hafnium oxide, Hf primary knock-on atom (PKA), monoclinic baddeleyite structure, axes a < b < c, β = 99°, bonded to 7 O, 192-atom cell at 0 K, kicked along [1 0.27 -0.19], 39° from pointing at a bonded neighbour, on a line that passes 0.9 Å from the O atom 4.3 Å ahead | r2SCAN molecular dynamics | maximum kinetic energy of any atom other than the PKA at a recoil energy of 9.95 eV: 0.6 eV | maximum kinetic energy of any atom other than the PKA at a recoil energy of 14.3 eV: 0.8 eV | maximum kinetic energy of any atom other than the PKA at a recoil energy of 17.2 eV: 0.9 eV | maximum kinetic energy of any atom other than the PKA at a recoil energy of 20.6 eV: 1.2 eV | maximum kinetic energy of any atom other than the PKA at a recoil energy of 24.8 eV: 1.4 eV | maximum kinetic energy of any atom other than the PKA at a recoil energy of 29.7 eV: 1.8 eV
silicon carbide (#216), C primary knock-on atom (PKA), primary knock-on atom with 4 bonds to silicon, 0 K simulation cell of 184 atoms, launched roughly 3° off [-1-1-1] and 3° from head-on toward a bonded neighbor, launch line passing 0.1 Å from the silicon atom 1.9 Å ahead | r2SCAN molecular dynamics | maximum kinetic energy of any atom other than the PKA at a recoil energy of 35.7 eV: 21.5 eV | maximum kinetic energy of any atom other than the PKA at a recoil energy of 42.8 eV: 26.7 eV | maximum kinetic energy of any atom other than the PKA at a recoil energy of 46.9 eV: 29.6 eV | maximum kinetic energy of any atom other than the PKA at a recoil energy of 51.4 eV: 33.0 eV